First-principles data

Hf2CTe (P6_3/mmc, hexagonal)
functional: PBEsol
density of states within about 0.2 eV of the Fermi energy: 0.208 states/eV per atom
polycrystalline shear modulus in the Voigt-Reuss-Hill approximation: 108.4 GPa
polycrystalline Young's modulus (Hill): 264.7 GPa
elastic stiffness c11: 282.0 GPa
elastic stiffness c12: 83.08 GPa
elastic stiffness c13: 99.05 GPa

VMnCoNi (Pmmm, orthorhombic)
functional: PBEsol
remark: doubtful
density of states within about 0.2 eV of the Fermi energy: 0.929 states/eV per atom
average Fermi velocity: 2.850 10⁵ m/s
spin polarisation of the electronic states near the Fermi level: 6.39 %
maximum local spin moment: 1.720 μB
magnetocrystalline anisotropy energy (MAE, easy axis positive): -0.018 meV atom⁻¹
uniaxial magnetocrystalline anisotropy constant Ku (positive for easy axis): -0.268 MJ/m³